First-principles data

DFT-r2SCAN predicts that ZnCu2La (Pnma) has a mean Bader basin volume (La) of 22.1 Å³, a mean Bader basin volume (Cu) of 16.6 Å³ and a mean Bader basin volume (Zn) of 18.1 Å³.
DFT-r2SCAN gives GaIn2La8 (Immm) a mean Bader basin volume (La) of 30.6 Å³, a mean Bader basin volume (In) of 39.6 Å³ and a mean Bader basin volume (Ga) of 35.5 Å³.
r2SCAN+rVV10 gives Sb4O2S3 (P-1) a mean Bader basin volume (Sb) of 24.8 Å³, a mean Bader basin volume (O) of 14.4 Å³ and a mean Bader basin volume (S) of 29.0 Å³.
DFT-r2SCAN predicts that InZr6Sc (P-6m2) has a mean Bader basin volume (Sc) of 13.5 Å³, a mean Bader basin volume (Zr) of 23.8 Å³ and a mean Bader basin volume (In) of 27.8 Å³.
DFT-r2SCAN gives ScNi4Si2 (P42/mnm) a mean Bader basin volume (Sc) of 10.4 Å³, a mean Bader basin volume (Ni) of 12.5 Å³ and a mean Bader basin volume (Si) of 13.4 Å³.
DFT-r2SCAN predicts that UMg2Li3Se6 (C2/m) has a mean Bader basin volume (Li) of 4.0 Å³, a mean Bader basin volume (Mg) of 6.1 Å³, a mean Bader basin volume (U) of 19.1 Å³ and a mean Bader basin volume (Se) of 35.4 Å³.
DFT-r2SCAN gives HfLiNaF6 (P-31c) a mean Bader basin volume (Na) of 8.4 Å³, a mean Bader basin volume (Li) of 2.9 Å³, a mean Bader basin volume (Hf) of 9.8 Å³ and a mean Bader basin volume (F) of 16.1 Å³.
r2SCAN+rVV10 gives NbRb2Cl4F2 (C2/m) a mean Bader basin volume (Rb) of 26.5 Å³, a mean Bader basin volume (Nb) of 11.4 Å³, a mean Bader basin volume (Cl) of 31.6 Å³ and a mean Bader basin volume (F) of 17.3 Å³.